Computed values

the aqueous cleavage of the Si-O bond of Si(OH)3-OSi(OH)3 (a cluster model of SiO2) by HF, 6 further explicit waters, etchant at 1 mol/L, associative path
functional: LC-ωPBE-D3(BJ)/SMD//B3LYP-D4
remark: this method missed its lab check
free energy of the pre-reaction complex with respect to the isolated reactants at 25 °C: 11.2 kJ/mol
Gibbs free energy change at 25 °C from the separated reactants to transition state 1 (Si-F bond-forming step): 50.9 kJ/mol
relative Gibbs energy of intermediate 1 (adduct, 25 °C, separated reactants = 0): 32.2 kJ/mol
G(TS2) − G(separated reactants) for H transfer at 25 °C: 36.4 kJ/mol
relative free energy at 25 °C of the adduct formed as the second intermediate, with the sum of the isolated reactants set to zero: 37.7 kJ/mol
ΔG‡ for Si-O bond cleavage via TS3 measured from the separated reactants at 25 °C: 44.8 kJ/mol

HfZrO4 (HZO) (Pc), substitutional Cr impurity at the Hf site, N↑ − N↓ equivalent to 2 μB at q = 0 and 3 μB at q = -1
functional: r2SCAN + one-dimensional multiphonon theory with HSE06 coupling
remark: the host also self-traps holes; from an extrapolated curve; near or past the s-wave limit, so it only shows fast capture; depends on where the coupling is taken; such values missed their lab check badly, and real capture can be far faster
σ_p (direct multiphonon, 300 K, q = -1): 4.9e-14 cm²

reaction RhCl* → Rh* + Cl* on Si-terminated MnP-type RhSi(011) (axes b < a < c) precovered with 7.6 Cl per nm², cell cross-section 1.58 nm^2
functional: harmonic transition-state theory on RPBE//rev-vdW-DF2
remark: the surface itself rearranges; the layer rearranges into a higher form than its reference, and a lower one may exist; the barrier may be too high, as the path starts above the reactants' lowest state; no saddle, and the path may rise further; may be too fast, as any rise to the separated fragments isn't counted
base-10 logarithm of the forward reaction rate constant in s⁻¹ at 200 °C: -16.6
base-10 logarithm of the forward reaction rate constant in s⁻¹ at 300 °C: -11.5
base-10 logarithm of the forward reaction rate constant in s⁻¹ at 400 °C: -8.0

methyl-terminated OSG (SiCOH) with Me/Si ≈ 0.33 (Si30C10O55H30 cell), reaction Si-CH3 + CH3OH → Si-OCH3 + CH4 of one molecule with one Si-CH3 bond, at one 1.83 Å bond picked as typical, with the attacked Si bonded to O at 1.61, O at 1.62, O at 1.64 and C at 1.83 Å, and the leaving C to 3 H and 1 Si at angles of 110°, 111° and 112° to the bond, at the transition state
functional: r2SCAN+rVV10
remark: the glass is a bond-switching model
imag. freq. (rest of host fixed): 1126 cm^-1
Si–C distance for the scissile bond (attacked to departing atom): 2.19 Å
distance between the attacked Si and the O of the molecule: 1.75 Å
distance between the O of the molecule and the transferred H: 1.12 Å
r(leaving C···transferred H): 1.49 Å

TEAL on bare Cu(100), intact molecule, surface coverage 0.99 nm^-2
functional: r2SCAN+rVV10
energy cost of deforming the surface to its adsorbed geometry: 0.16 eV
distortion energy of the adsorbate, E_dist,ads: 1.42 eV
interaction energy between the deformed adsorbate and the deformed surface: -3.34 eV
nonlocal dispersion contribution to the adsorption energy: -0.74 eV

β-Si3N4(0001) with respective NH2 and NH surface densities of 6.0 and 6.0 nm⁻², reaction N-Zr(NMe2)3* + NH3 + NH3 → N-Zr(NH2)(NMe2)2* + HNMe2 + NH3 (co-reactant's ligand exchange; following N-H* + Zr(NMe2)4 → N-Zr(NMe2)3* + HNMe2; the grafted Zr is bonded to one NH and one NH2 of the surface), slab area 1.50 nm² per cell
functional: RPBE//r2SCAN+rVV10
remark: r2SCAN+rVV10 missed its lab check on barriers
reaction barrier with respect to the adsorbed initial state: 1.10 eV
saddle-point energy relative to the reactant asymptote: 0.81 eV
reverse activation energy relative to the adsorbed products: 0.73 eV
overall E_a (max. rise from any state to a later state, incl. desorption): 1.10 eV

gaseous GeF2Cl2, name: dichlorodifluorogermane
functional: binary-encounter-Bethe (BEB) theory on G0W0 levels//ωB97X-D3(BJ)
remark: not checked against measurements
total electron impact ionisation cross-section at 15 eV: 0.538 Å²
total electron impact ionisation cross-section at 20 eV: 2.71 Å²
total electron impact ionisation cross-section at 30 eV: 6.31 Å²
total electron impact ionisation cross-section at 50 eV: 9.66 Å²
total electron impact ionisation cross-section at 70 eV: 10.6 Å²
total electron impact ionisation cross-section at 100 eV: 10.7 Å²

amorphous InZnO_x (In/Zn = 5/1), O atom (bonded to 4 In; 2.96 Å from the defect) at an O vacancy (charge 0; the missing O was bonded to 3 In; nearest metals In at 1.7 Å, In at 1.8 Å, In at 2.1 Å, In at 3.5 Å and In at 3.8 Å)
functional: r²SCAN
remark: not checked against measurements; a learned potential made the glass; it may ionize in a larger cell; with the core hole its sign may differ
initial-state ΔBE(O 1s) vs. the O mean in the defect-free film: 0.16 eV
O 1s BE shift (initial state only, same atom, defective minus pristine): 0.07 eV

F-43m AlP containing 7.6×10²⁰ cm⁻³ of S_P defects (3.12% of P sites), without spin-orbit coupling, periodic arrangement of neutral dopant atoms, undoped bulk r2SCAN cell dimensions
functional: HSE06 on r2SCAN geometries
remark: not checked against measurements
Fermi energy measured from the bottom of the conduction band for rigid filling of the undoped host bands with as many electrons: 0.363 eV
rigid-band DOS at E_F of the host at the same n-type carrier concentration: 3.6e+21 per eV per cm³

adsorbed In monomer on the half-monolayer (2×1) phase of O on Mo(110) (O in threefold hollow sites), without surface reaction
functional: PBEsol
remark: the same calculation in r2SCAN+rVV10 missed its lab check
E_b = E_slab + E_atom − E_slab+atom: 2.72 eV

α-aluminum oxide, Cu interstitial neighboring a substitutional N impurity at the O site, charge +1, spin 1/2, about C1 symmetry, nucleus: Cu with 1 N at 1.90 Å, 5 O at 1.96 to 2.05 Å and 2 Al at 2.22 to 2.25 Å, part of the defect and with the most spin
functional: DD-PBE0 on HSE06 geometries
Voronoi spin population of the atom: 0.667 electrons

Ge(100)-(2×1) with every dimer capped by one OH and one H, the OH groups aligned on one side of the row, O atom (in O2; bonded to O, and to Ge of the surface; one of 2 alike) of reacted O2 (inserted into a surface Ge-Ge bond), surface coverage 0.78 nm⁻²
functional: PBEsol ΔSCF on r2SCAN+rVV10 geometries
remark: not checked against measurements; other products may be lower; less sure, as electrons probably drifted into a level that the hole pulls down
shift in O 1s core ionisation energy relative to oxygen attached to 2 H in H2O gas: -3.83 eV

OH-terminated m-ZrO2(-111) (4.5 bridging OH nm⁻²), surface Zr atom (bonded to 6 O; 1.3 Å below the adsorbate-free surface's top heavy atom) beside the adsorbed product of the step O-H* + (O)2Zr(NMe2)2* → (O)3Zr(NMe2)* + HNMe2 (earlier: Zr(NMe2)4 binds at O-H and loses NMe2 as HNMe2, then the grafted group loses NMe2 as HNMe2 to another O-H), surface coverage 0.75 nm⁻²
functional: HSE06 ΔSCF on r2SCAN+rVV10 geometries
remark: its lab check passed, but had no case like this; its calibration, in a metal, may not carry over; the product may have lower forms; less sure, as electrons probably drifted into a level that the hole pulls down; less sure for a transition metal in a compound
E_B(Zr 3d5/2) (adsorbate-free surface E_vac = 0, calibrated to one experimental line): 186.48 eV

α-quartz SiO2(0001) with 9.7 geminal silanols per nm², reaction O-H* + InMe3 → O-InMe2* + CH4 (first ligand exchange), 1.44 nm² cell
functional: transition-state theory on RPBE//r2SCAN+rVV10
remark: r2SCAN+rVV10 missed its lab check on barriers
log10 of the gas-surface reaction rate in s⁻¹ per free site at a reactant gas pressure of 1 Torr and 100 °C: -10.6
log10 of the gas-surface reaction rate in s⁻¹ per free site at a reactant gas pressure of 1 Torr and 200 °C: -8.3
log10 of the gas-surface reaction rate in s⁻¹ per free site at a reactant gas pressure of 1 Torr and 300 °C: -6.8
log10 of the gas-surface reaction rate in s⁻¹ per free site at a reactant gas pressure of 1 Torr and 400 °C: -5.8

reaction Pt(CH3)3Cp(g) + 8 (CH3)2NNH2(g) → Pt(s) + 8 CH3NCH2(g) + 8 HCN(g) + 15 H2(g)
functional: ωB97M-V with measured sublimation enthalpies
remark: this method missed its lab check
change in enthalpy on reaction, ΔH, at 298 K: 9.67 eV

HfSiO4 (I41/amd), Y on Hf's site next to interstitial H, in its lowest form at each charge
functional: HSE06
remark: the supercell may bias an open shell's anisotropy; not checked against measurements
ε(+1/0) − E_VBM at ΔV/V = -1.5% (hydrostatic): 0.014 eV
ε(+1/0) − E_VBM at ΔV/V = +1.5% (hydrostatic): 0.049 eV
(+1/0) charge transition level above the VBM at -2% biaxial strain in the (001) plane: 0.026 eV
(+1/0) charge transition level above the VBM at +2% biaxial strain in the (001) plane: 0.064 eV
thermodynamic transition level (+1/0) relative to the valence band maximum, uniaxial stress along [100] giving -1% strain, energetically preferred orientation: 0.032 eV
thermodynamic transition level (+1/0) relative to the valence band maximum, uniaxial stress along [100] giving +1% strain, energetically preferred orientation: 0.036 eV